r2SCAN+rVV10 predicts that Nb2CSe2 (R-3m) has an energy per unit area required to peel a layer from the bulk of 23.6 meV/Å², a per-atom exfoliation energy of 45 meV per atom, an exfoliation energy relative to a lower-energy bulk stacking of 25.6 meV/Å², a Fermi-level DOS of the isolated layer of 0.18 per eV per atom and a monolayer work function of 5.27 eV.

r2SCAN+rVV10 predicts that monoclinic NiCoS4 (#10) has an energy per unit area required to peel a layer from the bulk of 40.7 meV/Å², a per-atom exfoliation energy of 131 meV per atom, an exfoliation energy E_exf with the layer frozen at its bulk geometry of 49.6 meV/Å², a Fermi-level DOS of the isolated layer of 0.49 per eV per atom and a monolayer work function of 6.20 eV.

r2SCAN+rVV10 predicts that monoclinic PaSbSe4 (#12) has an energy per unit area required to peel a layer from the bulk of 16.1 meV/Å², a per-atom exfoliation energy of 78 meV per atom and a single-layer ionization energy (IE) of 6.00 eV.

r2SCAN+rVV10 gives Bi2TeSe2 (R3m) an energy per unit area required to peel a layer from the bulk of 19.5 meV/Å², a per-atom exfoliation energy of 60 meV per atom, an electrostatic potential step across the monolayer of 0.53 eV and an overall nucleus-to-nucleus thickness of the 2D sheet of 7.12 Å.

r2SCAN+rVV10 predicts that rhombohedral Sr2Ni2Zn (#166) has an energy per unit area required to peel a layer from the bulk of 41.5 meV/Å², a per-atom exfoliation energy of 124 meV per atom, an exfoliation energy relative to a lower-energy bulk stacking of 49.0 meV/Å², a Fermi-level DOS of the isolated layer of 0.66 per eV per atom and a monolayer work function of 2.83 eV.

r2SCAN+rVV10 gives monoclinic Be2(AsO4)(OH)·2H2O (#14) an energy per unit area required to peel a layer from the bulk of 50.0 meV/Å², a per-atom exfoliation energy of 83 meV per atom, an exfoliation energy E_exf with the layer frozen at its bulk geometry of 90.5 meV/Å² and a single-layer ionization energy (IE) of 6.88 eV.

r2SCAN+rVV10 gives monoclinic NaCrP2Se6 (#5) an energy per unit area required to peel a layer from the bulk of 15.2 meV/Å², a per-atom exfoliation energy of 54 meV per atom, a single-layer ionization energy (IE) of 6.04 eV, an electron affinity of an isolated layer of 4.68 eV and a net magnetic moment of the monolayer of 3 μB per formula unit.

r2SCAN+rVV10 predicts that orthorhombic MoO3 (#63) has an energy per unit area required to peel a layer from the bulk of 23.3 meV/Å², a per-atom exfoliation energy of 41 meV per atom, a single-layer ionization energy (IE) of 8.36 eV and an electron affinity of an isolated layer of 8.01 eV.

r2SCAN+rVV10 gives rhombohedral Pt3TeS8 (#166) an energy per unit area required to peel a layer from the bulk of 18.7 meV/Å², a per-atom exfoliation energy of 69 meV per atom and an exfoliation energy relative to a lower-energy bulk stacking of 20.4 meV/Å².

r2SCAN+rVV10 gives monoclinic Se (#12) an energy per unit area required to peel a layer from the bulk of 17.8 meV/Å², a per-atom exfoliation energy of 112 meV per atom, a single-layer ionization energy (IE) of 5.30 eV and an electron affinity of an isolated layer of 3.69 eV.

r2SCAN+rVV10 predicts that orthorhombic BaGaN (#51) has an energy per unit area required to peel a layer from the bulk of 60.6 meV/Å², a per-atom exfoliation energy of 227 meV per atom, a monolayer work function of 2.66 eV, an overall nucleus-to-nucleus thickness of the 2D sheet of 2.89 Å and an interlayer spacing in the crystal of 6.04 Å.

r2SCAN+rVV10 gives triclinic C16H20Mo6N6O22Zn (#2) an energy per unit area required to peel a layer from the bulk of 38.5 meV/Å², a per-atom exfoliation energy of 42 meV per atom, a single-layer ionization energy (IE) of 5.43 eV and an electron affinity of an isolated layer of 2.54 eV.

r2SCAN+rVV10 predicts that monoclinic PtGeS4 (#10) has an energy per unit area required to peel a layer from the bulk of 19.4 meV/Å², a per-atom exfoliation energy of 67 meV per atom and an exfoliation energy relative to a lower-energy bulk stacking of 19.7 meV/Å².

r2SCAN+rVV10 gives MoSe2 (P-6m2) an energy per unit area required to peel a layer from the bulk of 20.2 meV/Å², a per-atom exfoliation energy of 64 meV per atom, an exfoliation energy relative to a lower-energy bulk stacking of 23.0 meV/Å², a single-layer ionization energy (IE) of 5.59 eV and an electron affinity of an isolated layer of 4.02 eV.

r2SCAN+rVV10 predicts that tetragonal SrRuGe (#129) has an energy per unit area required to peel a layer from the bulk of 45.5 meV/Å², a per-atom exfoliation energy of 145 meV per atom, a Fermi-level DOS of the isolated layer of 0.22 per eV per atom, a valence–conduction band overlap in the monolayer of 0.19 eV and a monolayer work function of 2.49 eV.

r2SCAN+rVV10 predicts that rhombohedral Sc2Se3 (#166) has an energy per unit area required to peel a layer from the bulk of 17.7 meV/Å², a per-atom exfoliation energy of 46 meV per atom, a single-layer ionization energy (IE) of 6.68 eV and an electron affinity of an isolated layer of 4.90 eV.

r2SCAN+rVV10 predicts that orthorhombic Ra(NH3)2(BH4)2 (#30) has an energy per unit area required to peel a layer from the bulk of 15.1 meV/Å², a per-atom exfoliation energy of 23 meV per atom and an exfoliation energy E_exf with the layer frozen at its bulk geometry of 18.6 meV/Å².

r2SCAN+rVV10 predicts that GeI2 (P63mc) has an energy per unit area required to peel a layer from the bulk of 13.5 meV/Å², a per-atom exfoliation energy of 69 meV per atom and a single-layer ionization energy (IE) of 6.01 eV.

r2SCAN+rVV10 predicts that monoclinic C8H4KNO2 (#14) has an energy per unit area required to peel a layer from the bulk of 11.5 meV/Å², a per-atom exfoliation energy of 10 meV per atom, a single-layer ionization energy (IE) of 5.32 eV and an electron affinity of an isolated layer of 2.25 eV.

r2SCAN+rVV10 predicts that monoclinic InCrTe4 (#12) has an energy per unit area required to peel a layer from the bulk of 24.5 meV/Å², a per-atom exfoliation energy of 122 meV per atom, an exfoliation energy E_exf with the layer frozen at its bulk geometry of 38.6 meV/Å², a Fermi-level DOS of the isolated layer of 0.50 per eV per atom and a monolayer work function of 5.44 eV.

r2SCAN+rVV10 predicts that orthorhombic K(H2S)(SH) (#36) has an energy per unit area required to peel a layer from the bulk of 9.1 meV/Å², a per-atom exfoliation energy of 25 meV per atom, an exfoliation energy E_exf with the layer frozen at its bulk geometry of 32.4 meV/Å² and a single-layer ionization energy (IE) of 6.13 eV.

r2SCAN+rVV10 predicts that SrSnO2 (Pmmn) has an energy per unit area required to peel a layer from the bulk of 26.1 meV/Å², a per-atom exfoliation energy of 74 meV per atom and a single-layer ionization energy (IE) of 5.27 eV.

r2SCAN+rVV10 predicts that NaU2O2Br6 (Immm) has an energy per unit area required to peel a layer from the bulk of 12.4 meV/Å², a per-atom exfoliation energy of 55 meV per atom, a single-layer ionization energy (IE) of 5.99 eV and an electron affinity of an isolated layer of 5.47 eV.

r2SCAN+rVV10 predicts that orthorhombic TlOBr (#59) has an energy per unit area required to peel a layer from the bulk of 14.4 meV/Å², a per-atom exfoliation energy of 38 meV per atom and a single-layer ionization energy (IE) of 7.46 eV.

r2SCAN+rVV10 gives triclinic UH12C8O6 (#2) an energy per unit area required to peel a layer from the bulk of 14.9 meV/Å², a per-atom exfoliation energy of 33 meV per atom, a single-layer ionization energy (IE) of 7.33 eV and an electron affinity of an isolated layer of 4.47 eV.

r2SCAN+rVV10 predicts that ZrTeS4 (P2/m) has an energy per unit area required to peel a layer from the bulk of 17.1 meV/Å², a per-atom exfoliation energy of 70 meV per atom and a single-layer ionization energy (IE) of 6.21 eV.

r2SCAN+rVV10 gives monoclinic VOF3 (#14) an energy per unit area required to peel a layer from the bulk of 14.9 meV/Å², a per-atom exfoliation energy of 35 meV per atom, a single-layer ionization energy (IE) of 10.26 eV, an electron affinity of an isolated layer of 6.39 eV and an overall nucleus-to-nucleus thickness of the 2D sheet of 4.45 Å.

r2SCAN+rVV10 predicts that monoclinic HfS3 (#11) has an energy per unit area required to peel a layer from the bulk of 20.7 meV/Å², a per-atom exfoliation energy of 47 meV per atom and a single-layer ionization energy (IE) of 6.25 eV.

r2SCAN+rVV10 gives orthorhombic BaThBr6 (#51) an energy per unit area required to peel a layer from the bulk of 14.7 meV/Å², a per-atom exfoliation energy of 39 meV per atom and a single-layer ionization energy (IE) of 7.00 eV.

r2SCAN+rVV10 predicts that Sb2TeSe2 (R3m) has an energy per unit area required to peel a layer from the bulk of 20.6 meV/Å², a per-atom exfoliation energy of 60 meV per atom, an electrostatic potential step across the monolayer of 0.55 eV and an overall nucleus-to-nucleus thickness of the 2D sheet of 6.96 Å.

r2SCAN+rVV10 predicts that SiAs2 (Pbam) has an energy per unit area required to peel a layer from the bulk of 19.6 meV/Å², a per-atom exfoliation energy of 61 meV per atom, a single-layer ionization energy (IE) of 5.55 eV and an electron affinity of an isolated layer of 3.83 eV.

r2SCAN+U+rVV10 predicts that trigonal Cr3TeI6Cl (#156) has an energy per unit area required to peel a layer from the bulk of 15.7 meV/Å², a per-atom exfoliation energy of 75 meV per atom and an electrostatic potential step across the monolayer of 0.06 eV.